Calculated properties

| Formula | System | Functional | Length of the reacting Co–N bond in the first reactant [Å] | Mayer bond order of the reacting Co-N bond in the first reactant | Co Hirshfeld charge (first reactant) [e] | Reacting Al-H bond distance in reactant 2 [Å] | Mayer bond order in reactant 2 of the Al–H bond involved in the reaction | Al Hirshfeld charge (reactant 2) [e] |
|---|---|---|---|---|---|---|---|---|
| gas-phase ligand exchange Co(Me-amd)2 + AlH3 → CoH(Me-amd) + AlH2(Me-amd) | Me-amd: N,N'-dimethylacetamidinate | ωB97X-D3(BJ) | 2.03 | 1.08 | 0.37 | 1.59 | 0.95 | 0.49 |